Calculated properties

An In atom (bonded to 6 O; 3.75 Å from the defect) at an O vacancy holding one H (charge -1; as H on metal; the missing O was bonded to 3 In and 1 Ga; nearest metals In at 1.6 Å, In at 1.8 Å, In at 2.2 Å, Zn at 3.5 Å and Ga at 3.6 Å) in amorphous InGaZnO4 was studied in HSE06 on r2SCAN geometries (remark: such values missed their lab check, which had only other elements; a learned potential made the glass; metals trap two of the electrons, and in HSE06 such forms are almost never as stable as charge +1; the sign means little, as η is near 1), where its nuclear quadrupole interaction constant C_Q(¹¹⁵In) equals 95 MHz.